Computed values

According to HSE06@PBE, the (110) facet of ZrHfO4 (I41/a, No. 88) (3.6 Å slab) has a theoretical band-gap energy of 5.57 eV.
At the DFT-PBEsol level, Pd3IrCo12 (P-6m2) shows a theoretical band-gap energy of 0.00 eV.